DFT results

[PET-OMat-S (machine-learned potential)] Sc2GaP [Cmcm]: E_f = -1.04 eV per atom
[r²SCAN+SOC] trigonal BiCdCsCl₆ [P312, no. 149]: E_f = -1.47 eV per atom